Computed values

1. heavily Sb-doped 4H-SiC (P6_3mc) with 6.25% substitution on the C sublattice (3.0×10²¹ cm⁻³), periodic array of neutral dopants, site beside 4 Si (hexagonal), at the undoped r2SCAN lattice, site symmetry 3m, no spin-orbit coupling: DFT-r2SCAN (remark: not checked against measurements; another form is close in energy, and other methods may prefer it; one dopant per cell can't show mixed charge states) ratio of free-carrier concentration in the host bands to dopant concentration 0.00
2. intermediate of the gas-phase ligand exchange Ni(CH2CHCH2)Cp + Al(CH3)2Cl → NiCpCl + Al(CH2CHCH2)(CH3)2, singlet, with both the old and the new bonds: ωB97M-V//ωB97X-D3(BJ) (remark: not checked against measurements; spin-contaminated) ΔH(298 K) relative to separated reactants -33.5 kJ/mol
3. TiPdSi (Pnma), r2SCAN structure, axes b < a < c: HSE06 + Boltzmann transport with a constant relaxation time (remark: the same calculation in r2SCAN missed its lab check on Hall coefficients for a constant mean free path; a component's sign depends on the scattering that is assumed) ordinary R_H at 295 K (H ∥ a, low-field limit, negative if electron-like) 3.52 ×10⁻¹⁰ m³/C, ordinary Hall coefficient R_0 at 295 K in a weak field parallel to b (negative for electron-like carriers) 69.5 ×10⁻¹⁰ m³/C, low-field ordinary R_H (295 K, H ∥ c) -29.4 ×10⁻¹⁰ m³/C, directional mean of the ordinary Hall coefficient for ω_cτ ≪ 1 at 295 K (R_H < 0 for electrons) 14.5 ×10⁻¹⁰ m³/C
4. a free-standing (001) film of 6 cation layers cut from anatase (I41/amd) TiO2, 2×2 cell, with 3 × (O replaced by NH) on each face per 57 Å² cell: r2SCAN+rVV10 (remark: not checked against measurements) mean bond length of N bound to 3 cations (inside the film) 1.88 Å, mean Bader charge of N bound to 3 cations (inside the film) -1.32 e
5. initially bare AlN(10-10), after adsorbing 6.5 HF per nm², 0.93 nm² cell: rev-vdW-DF2//r2SCAN+rVV10 vacuum potential energy step change from the unmodified surface, relative to the deep-slab potential 2.11 eV
6. F on O's site in amorphous In-Ga-Zn oxide (In:Ga:Zn = 1:3:6), at an O site originally bonded to Ga at 1.93 Å, Zn at 1.96 Å, Zn at 1.99 Å, Zn at 2.05 Å: HISS (remark: a learned potential made the glass; not checked against measurements; one site in one model) (−/+) transition level below the conduction band -0.76 eV
7. a-Si₃N₄ slab terminated by NH₂ (4.3 nm⁻²) and NH (4.3 nm⁻²), reaction Mo(C6H6)2 → Mo(C6H6)* + C6H6, 1.16 nm² cell, gas at 10 Pa: transition-state theory on rev-vdW-DF2//r2SCAN+rVV10 (remark: this method missed its lab check on sticking probabilities; a lower path may exist; its edge-sharing tetrahedra may be unusually reactive; one patch of a glass that a learned potential made; the saddle may be that of another motion; the slab has a lower form) Arrhenius activation energy of the reaction from the adsorbed state at 250 °C 2.06 eV, log10 k_fwd (k_fwd in s⁻¹, adsorbed reactant) at 250 °C -7.3, log10(k_rev/s⁻¹) at 250 °C 3.5
8. non-crystalline InGaZnO₄ formed by cooling at 270 kelvin per picosecond, O atom (bonded to 1 In and 2 Ga at 1.81 to 2.13 Å), defect-free, quenched sample 1: LAK on r2SCAN geometries (remark: such values missed their lab check; a learned potential made the glass) nuclear quadrupole coupling constant C_Q of ¹⁷O 5.35 MHz
9. clean W(110) surface, MoOF4 adsorbed on a full inhibitor layer of acetylacetone (enol) (bound by Hacac → C5H7O2* + ½ H2; 2.7 per nm²), less one molecule per cell,, 1.48 nm² cell, gas at 10 Pa: transition-state theory on rev-vdW-DF2//r2SCAN+rVV10 (remark: not checked against measurements; its electronic state is in doubt; with estimated vibrations) log10 of the equilibrium fractional coverage by the intact molecule at 400 °C, ignoring reactions 0.0
10. gas-phase dissociation MoMeF3⁺ → MoMeF2⁺ + F: ωB97M-V//ωB97X-D3(BJ) (remark: not checked against measurements) dissociation energy (T = 0 K) 4.74 eV
11. the reaction Co(CH2CHCH2)(CO)* → Co(CO)* + CH2CHCH2* on Co/Si-terminated CoSi2(110): rev-vdW-DF2 (remark: this method puts whole depositions too far uphill) reaction energy for separately adsorbed reactants and products -1.29 eV
12. Ga₂O₃ (amorphous), Ga atom (bonded to 4 O; 2.59 Å from the defect) at an O vacancy (charge 0; the missing O was bonded to 3 Ga; nearest metals Ga at 1.1 Å, Ga at 1.7 Å, Ga at 2.6 Å, Ga at 3.1 Å and Ga at 3.5 Å): HSE06 on r2SCAN geometries (remark: such values missed their lab check; a learned potential made the glass) ⁷¹Ga C_Q 31.6 MHz
13. clean Cu(111) surface, reaction AcOH → OAc* + H* (by O-H scission; AcOH = acetic acid), 0.88 nm² cell: RPBE//r2SCAN+rVV10 (remark: r2SCAN+rVV10 missed its lab check on barriers) transition-state energy relative to the adsorbed state 0.83 eV, E_TS − E(separated reactants) 0.96 eV
14. BuPO3H2 adsorbed on amorphous SiO2 with 4.1 OH per nm², coverage 0.69 per nm², intact: ωB97M-V//r2SCAN+rVV10 (remark: the same calculation in r2SCAN+rVV10 missed its lab check; one small patch, and a learned potential made the glass; the surface is metastable, as it has a lower form) adsorbate binding energy E_b (more negative = stronger binding) -1.61 eV
15. reaction Si(CH3)3(OC(CF3)(CHC(CF3)(O)))* → hfac* + Si(CH3)3* on Ir(111), hfac: hexafluoroacetylacetonate: harmonic transition-state theory on optB88-vdW//rev-vdW-DF2 (remark: the same calculation in rev-vdW-DF2 missed its lab check on barriers) log10 k_f(200 °C) in s⁻¹ -0.2, log10 k_f(300 °C) in s⁻¹ 2.0, log10 k_f(400 °C) in s⁻¹ 3.6, log10 of the reverse rate constant in s⁻¹ at 300 °C, per site at unit coverages 2.2, log10 of the reactive sticking coefficient at 300 °C -0.4
16. Cl-covered Si(001)-2×1, reaction SiH2(g) + Cl* → SiH2Cl* (insertion in a surface bond) at a surface Ge atom next to Ge, 2.36 nm² cell: r2SCAN+rVV10 (remark: a structure isn't fully relaxed) change in the transition-state energy on including ZPE, versus separated reactants 0.16 eV, zero-point correction to E_ads before reaction 0.16 eV, ΔZPE of reaction (separated reactants → product) 0.18 eV